[r²SCAN] oxygen vacancy (V_O) close to the interface between amorphous Al₂O₃ and amorphous SiO₂, 5.2 Å into the amorphous Al2O3 from interface 1 (remark: one site in one model; the glass itself may hold the carrier; includes a wider rearrangement of the stack; the carrier is trapped on other atoms nearby; a lower structure may be missing; the same calculation in HSE06 missed its lab check): ε(+2/0) − E_VBM, a-Al₂O₃ = 3.64 eV